| compound | system | method | remark | harmonic frequency [1/cm] |
|---|---|---|---|---|
| α-cristobalite SiO2(101) with 4.9 single silanols per nm² | band of the Mo-O stretch of O bonded to Mo (mixed with the Si-O stretch of O bonded to Mo and Si; the higher in wavenumber of 2 such; one mode per cell) at the reacting site after the step O-MoOCl3* + H → O-MoOCl2* + HCl (earlier: MoOCl4 binds at O-H and loses Cl as HCl), 1.6 nm² cell | rev-vdW-DF2 | such values missed their lab check in r2SCAN+rVV10; the product may have lower forms | 1019 |